1. non-crystalline Ga-Zn oxide of metal composition Ga:Zn = 1:2, Zn atom (bonded to 4 O; 3.24 Å from the defect) at interstitial H (charge -1; as H on metal; nearest metals Zn at 1.6 Å, Zn at 2.0 Å, Zn at 2.7 Å, Zn at 2.9 Å and Zn at 3.0 Å): DFT (r2SCAN) (remark: such values missed their lab check; a learned potential made the glass; usually not the lowest form at this charge; includes a lasting rearrangement of the glass) ⁶⁷Zn quadrupolar coupling constant C_Q 37.0 MHz, asymmetry parameter η of the electric field gradient tensor 0.52
2. HfZrO4 [Pc], F on O's site next to interstitial H, on the O site with 1 Hf + 2 Zr neighbours at a mean 2.11 Å, net spin 1 μB at charge -1 and 0 μB at charge -2: hybrid DFT (HSE06) (remark: one charge is never the lowest (negative U); one vibration describes it poorly; such barriers missed their lab check, and real ones can be far lower) classical electron trapping barrier from configuration-coordinate potential energy curves, defect charge -1 before capture 0.43 eV
3. amorphous In-Ga-Zn-O (In:Ga:Zn = 2:3:1), O atom (bonded to 1 In and 2 Ga; 2.77 Å from the defect) at an O vacancy with one H 6.0 Å away (charge -1; as H on metal; the missing O was bonded to 1 In and 2 Ga; the metals nearest to the vacant site are In at 2.0 Å, Zn at 2.3 Å, Ga at 2.5 Å, Ga at 3.0 Å and In at 3.1 Å): LAK on r2SCAN geometries (remark: such values missed their lab check; a learned potential made the glass; it may ionize in a larger cell; metals trap two of the electrons, and in HSE06 such forms are almost never as stable as charge +1) ¹⁷O quadrupolar coupling constant C_Q 4.78 MHz
4. twofold-coordinated N with a dangling bond (bonded to two Si) near Si3N4/Al0.25Ga0.75N interfaces on polar Al0.25Ga0.75N faces, 4.8 Å into the amorphous Si3N4 from interface 2, the N face, (000-1), of Al0.25Ga0.75N against Si3N4, total charge 0, reaction: N-H + H′2 → N-H′ + HH′: RPBE (remark: one path at one site in one model; more than one step, with one saddle converged; HSE06 and r2SCAN have different tops; not checked against measurements) forward activation energy 1.58 eV, reverse energy barrier 1.58 eV
5. 4H-silicon carbide, beryllium–fluorine complex (Be_Si–F_i), 4H host, defect of charge -1 at the Si site having 4 C atoms between 1.89 and 1.90 Å away: DFT (r2SCAN) (remark: such values missed their lab check) ΔEB(C 1s) w.r.t. perfect bulk (initial-state approx., 1 atom, 2.0 Å from defect center) -1.60 eV, ΔEB(C 1s) w.r.t. perfect bulk (initial-state approx., 1 atom, 2.1 Å from defect center) -1.46 eV, carbon 1s initial-state core-level shift (CLS) in binding energy with respect to the pristine crystal, for the one atom with the lower value among 2 inequivalent types 2.2 Å from the center of the defect -1.32 eV, initial-state ΔEB(C 1s) w.r.t. perfect crystal (one atom at r = 2.2 Å from defect center, higher-valued of 2 site types at this r) 1.39 eV, initial-state Si 2p BE shift vs. the perfect crystal (avg. of 3 atoms, 2.9 Å from defect center) -0.55 eV, ΔEB(Si 2p) w.r.t. perfect bulk (initial-state approx., 1 atom, 3.0 Å from defect center) -0.29 eV
6. fluorine-on-oxygen substitutional defect in amorphous indium-gallium-zinc oxide (In:Ga:Zn molar ratio of 10:1:1), O site, originally CN = 3 with r(O–In) = 2.07, 2.10, 2.16 Å: HISS (remark: a learned potential made the glass; not checked against measurements; one site in one model) Fermi level, counted upwards from the conduction band minimum, at which the ion takes two electrons and parts into a neutral O vacancy and a distant ion (charge +1) 0.71 eV
7. a single Al adatom at a close-packed step of Rh(100): transition-state theory on PBEsol (remark: the same calculation in r2SCAN+rVV10 missed its lab check on barriers; the prefactor is assumed, and may be tenfold off) exchange-mediated step-descent rate per path, 25 °C 1.1e-07 s⁻¹, exchange-mediated step-descent rate per path, 100 °C 0.0011 s⁻¹, exchange-mediated step-descent rate per path, 250 °C 37 s⁻¹, exchange-mediated step-descent rate per path, 400 °C 12000 s⁻¹
8. Ta (tantalum) [Im-3m], Ir solute substituting for Ta at the 71° mixed dislocation with Burgers vector 1/2⟨111⟩, b = 1/2⟨111⟩, line direction ⟨111⟩, slip plane (110), defect spacing of 8.5 Å along the line: r2SCAN on PBEsol geometries (remark: this method missed its lab check) defect–dislocation binding energy, positive for attraction 0.31 eV
9. AlN (aluminum nitride), beryllium–vacancy complex (Be_Al–V_N), N↑ − N↓ equivalent to 0 μB at q = 0 and 1 μB at q = -1: HISS (remark: from an extrapolated curve; such barriers missed their lab check, and real ones can be far lower) classical electron trapping barrier from configuration-coordinate potential energy curves, defect charge 0 before capture 0.00 eV
10. unmodified rhenium (0001), ordered monolayer of the thiol C18H38S (R-SH → RS* + ½ H2, R = octadecyl), packing density 5.08 molecules/nm², 1 per supercell: r2SCAN+rVV10 on rev-vdW-DF2 geometries (remark: not checked against measurements) energy change per molecule on reaction of the gas with the uncoated surface (negative if energy is released) -3.40 eV, bare-substrate work function 5.16 eV
11. zinc-blende ZnSe [F-43m], Al on Zn's site next to Li on Zn's site, charge 0, Cs symmetry, local vibrational mode: the 2nd highest of 6: PBEsol at r2SCAN's lattice harmonic wavenumber for a supercell of 64 lattice sites with single-k-point sampling 387 cm-1
12. Ti (titanium) [P63/mmc], isolated 0.93 nm thick (0001) slab, conduction along [11-20] at 300 K, 4 atomic planes thick: PBEsol on rescaled r2SCAN geometries (remark: not checked against measurements; the relaxation wasn't fully converged; functionals differ widely on its moments) Sharvin conductance per unit width 12.1 G₀/nm, G_ballistic/A 1.02 ×10¹⁵ S/m², ballistic conductance per area normalized to the bulk value 1.56, conductivity relative to bulk at the same constant relaxation time 1.25, percentage of ballistic conductance carried by majority-spin electrons 42 %
13. diffusion of the interstitial N along the coincidence interface of C54 TiSi2(001) with Ru(0001), matched at 1:3 surface cells, rotated by 29.9°, Ru strained by 2% and 1.4%, with a the shortest axis and c the longest: DFT (r2SCAN) (remark: this method missed its lab check; an idealized interface) energy of the defect at the boundary minus that of the same defect in bulk TiSi2 -0.34 eV
14. C2H6 on the bare aluminum (111) surface, adsorbed as the whole molecule, 0.91 per square nanometre: r2SCAN+rVV10 nearest nonbonded approach of adsorbate H to surface Al 3.13 Å, largest change in C-H bond length on adsorption 0.003 Å, maximum change in C–C bond length upon adsorption -0.001 Å
15. MoSi2 (molybdenum disilicide) [I4/mmm], site-exchange disorder, S = 0.50, where S = 1 is full order and S = 0 a random alloy, magnetic moments started ferromagnetic: r2SCAN on PBEsol geometries (remark: the lattice partly rebuilt itself on relaxing; a cell changed shape, which a film might not allow; this functional tends to overestimate metals' moments; relaxed without spin) mean absolute local magnetic moment 0.00 μ_B, maximum absolute atomic magnetic moment 0.00 μ_B
16. bixbyite In2O3 [Ia-3], Ge on In's site next to Mg on In's site, charge +1, spin 1/2, on the In site with 6 O at a mean 2.18 Å and the In site with 6 O at a mean 2.19 Å, about C1 symmetry, nucleus: In with 6 O at 2.11 to 2.29 Å, 2.29 Å from the atom with the most spin: PBEsol on HSE06 geometries (remark: a lower, rearranged state exists) e²Qq/h of ¹¹⁵In 152 MHz, net spin within the atom's Voronoi cell -0.005 electrons
17. HfO2 (monoclinic, P21/c) with anion-site fractions of 3.12% N and 3.12% F, variable-cell relaxation to zero stress, Hf32O60N2F2 supercell: DFT (LDA) (remark: not checked against measurements) total energy difference with respect to the polar Pca2_1 polymorph -56.8 meV per formula unit
18. bare TiC(100) surface, ordered monolayer of the thiol C6H6S (R-SH → RS* + ½ H2, R = phenyl), packing density 4.29 molecules/nm², 2 per supercell: rev-vdW-DF2 (remark: this kind of calculation missed its lab check; such changes were mostly too negative) work-function modification Δϕ due to the coating -0.78 eV
19. monoclinic (P21/c) ZrO2 with Sc on 3.12% of the cation sites and Cl on 1.56% of the anion sites, stress-free, one quasi-random Zr31ScO63Cl cell: HSE06 on r2SCAN+rVV10 geometries (remark: not checked against measurements) total energy difference with respect to the polar Pca2_1 polymorph -57.5 meV per formula unit
20. elementary step CH3CH2I* → CH3CHI* + H* on CH2CHCH2-covered Mo(110) with 2.7 preadsorbed CH2CHCH2 per nm², slab cell with a surface area of 1.12 nm²: RPBE//rev-vdW-DF2 (remark: the barrier may be too high, as the path starts above the reactants' lowest state; a reactant or product has no intact minimum; further bonds break past the saddle) intrinsic activation energy of the surface step, from the adsorbed reactant 1.26 eV
21. α-Al2O3 [R-3c], C on O's site next to Hf on Al's site, charge 0, spin 1/2, about C1 symmetry, nucleus: C with 3 Al at 1.91 to 2.01 Å and 1 Hf at 2.05 Å, part of the defect and with the most spin: r2SCAN on HSE06 geometries (remark: in a test radical the isotropic part was over 25% off the all-electron value) isotropic ¹³C hyperfine coupling constant 103 MHz, ¹³C anisotropic hyperfine parameter b (A∥ = a + 2b) 66.0 MHz
22. α-germanium selenide, bismuth atom occupying a selenium lattice site (Bi_Se), growth conditions chosen to minimise the dopant's formation energy, chemical potentials of -0.42 eV (Bi) and -0.45 eV (Se) referenced to the elements: r2SCAN+rVV10 with HSE06 band edges (remark: not checked against measurements) formation energy at the VBM for charge state +3 1.84 eV, formation energy at the VBM for charge state +1 1.80 eV, formation energy at the VBM for charge state 0 2.09 eV, formation energy at the VBM for charge state -1 2.35 eV, formation energy (EF = Eg/2) 1.67 eV
23. orthorhombic antipolar ZrO2 (space group No. 61, Pbca) containing barium on 3.12% and tungsten on 3.12% of its cation sites, cell and ions relaxed to zero stress, single Zr30BaWO64 SQS cell: DFT (PBEsol) (remark: not checked against measurements) total energy difference with respect to the polar Pca2_1 polymorph -14.9 meV per formula unit
24. hydroxylated wurtzite ZnO(0001), with 5.6 bridging OH per nm², surface Zn atom (bonded to 4 O; 1.3 Å below the adsorbate-free surface's top heavy atom; one of 4 alike) beside intact adsorbed SiF4, coverage 0.92 per nm²: r2SCAN ΔSCF on r2SCAN+rVV10 geometries (remark: its lab check passed, but had no case like this; the slab has an unscreened polarization field; the slab's own field lowers the top's lines by roughly 0.2 eV against the substrate's; its calibration, in a metal, may not carry over; a bond of the surface opens) Zn 2p3/2 binding energy (referenced to the vacuum level of the adsorbate-free surface, calibrated to one measured line) 1024.45 eV
25. gaseous MoF5(hmds), name: (bis(trimethylsilyl)amido)pentafluoromolybdenum: binary-encounter-Bethe (BEB) theory on Hartree-Fock orbitals with an ωB97M-V threshold (remark: not checked against measurements) maximum total ionisation cross section by electron impact 30.2 Å², electron energy at the ionization cross section maximum 88 eV
26. SiH2I2 adsorbed on Si-terminated C54-TiSi2(111) precovered with 3.9 (Cp) per nm², 1.82 nm² cell: rev-vdW-DF2 (remark: this method missed its lab check on clean surfaces; an adsorbed state may be short-lived; it may split as it lands; a pose with a barely broken bond is lower; the layer has a lower arrangement that the search missed; the clean surface's cell may differ in width; it binds differently on the clean surface) adsorption energy difference from the bare surface (positive if weaker) 0.04 eV
27. unmodified copper (100), ordered monolayer of the sulfonic acid C4H10O3S (R-SO3H → RSO3* + ½ H2, R = butyl), packing density 3.94 molecules/nm², 1 per supercell: BEEF-vdW on rev-vdW-DF2 geometries (remark: not checked against measurements) energy change per molecule on reaction of the gas with the uncoated surface (negative if energy is released) -1.28 eV, bare-substrate work function 4.73 eV
28. CH3C(CH2)NC(CH2)NC(CH2)CH3 adsorbed on the Al/Cu-terminated (001) surface of η2-CuAl, indexed with b < c < a: optB88-vdW//rev-vdW-DF2 (remark: the same calculation in rev-vdW-DF2 missed its lab check) formation energy E_f with respect to gaseous CH4, NH3 and H2 6.54 eV
29. unmodified iridium (111), ordered monolayer of the thiol C11H24S (R-SH → RS* + ½ H2, R = undecyl), packing density 5.24 molecules/nm², 1 per supercell: BEEF-vdW on rev-vdW-DF2 geometries (remark: not checked against measurements) bare-substrate work function 5.72 eV
30. CdS (cadmium sulfide) [F-43m], under (111)[1-10] shear, all other stress components relaxed: HSE06 on r2SCAN geometries (remark: on a coarse k-mesh that may miss the band edges) band-gap energy at the highest point of the r2SCAN stress–strain curve 1.69 eV
31. Ge(110):H (1 H per top Ge), etch step (*Ge)(*GeH)2Ge(NH2) + HF(g) → (*Ge)(*GeH)GeF(NH2) + *GeH2 (HF breaking the Ge-Ge chain bond), A_cell = 1.36 nm²: transition-state theory on rev-vdW-DF2//r2SCAN+rVV10 (remark: r2SCAN+rVV10 missed its lab check on barriers) log₁₀[r(1 Torr, 25 °C)/s⁻¹] for reaction from the gas phase (r per free site) -22.8, log₁₀[r(1 Torr, 250 °C)/s⁻¹] for reaction from the gas phase (r per free site) -11.9, log₁₀[r(1 Torr, 600 °C)/s⁻¹] for reaction from the gas phase (r per free site) -6.0, base-10 logarithm of the first-order rate constant in s⁻¹ for reaction of the adsorbed reactant at 25 °C -22.1, base-10 logarithm of the first-order rate constant in s⁻¹ for reaction of the adsorbed reactant at 250 °C -7.2, base-10 logarithm of the first-order rate constant in s⁻¹ for reaction of the adsorbed reactant at 600 °C 0.8
32. aluminum on the zirconium site near the interface of a-ZrO2 on a-Al2O3, 2.7 Å from interface 1 in a-ZrO2, coordinated by 8 O: hybrid DFT (HSE06) (remark: one site in one model) total spin magnetization in charge state 0 1 μ_B, d_min of the Al atom (bond to O, q = 0) 1.759 Å, IAO partial charge on Al (charge state 0) 1.24 e, highest Hirshfeld atomic spin density, on O, q = 0 0.63 μ_B